ilmenite-type sodium manganese trichloride, (101̄1) facet, 10.8 Å film by PET-OMat-S (machine-learned potential) -> specific surface energy 0.20 J m-2
LaAu4AgGa2 [R-3m], (11-20) surface, 6.7 Å film by HSEsol (remark: doubtful: it includes the strain energy of another functional's geometry) -> specific surface energy 0.97 J m-2
Nb₄GaSb₂ [I4/mcm], (101) facet, 4.5 Å film by PET-OMat-S (machine-learned potential) -> specific surface energy 1.42 J m-2
KScSe₂ [R3̄m], (112̄0) facet, 9.9 Å film by PBEsol -> specific surface energy 0.57 J m-2
Pd₄AuIn [C2/m], (100) facet, 8.4 Å film by HSE06 (remark: doubtful: it includes the strain energy of another functional's geometry) -> specific surface energy 1.39 J m-2
UB₁₂ (uranium dodecaboride) [Fm3̄m], (001) facet, 11.1 Å film by r2SCAN -> specific surface energy 4.06 J m-2
La₃Ni₂N₃P₂ [I4/mmm], (100) facet, 7.5 Å film by WC (remark: doubtful: it includes the strain energy of another functional's geometry) -> specific surface energy 1.68 J m-2
V₄WIr₅ [P4/mmm], (110) facet, 7.7 Å film by PBEsol -> specific surface energy 3.51 J m-2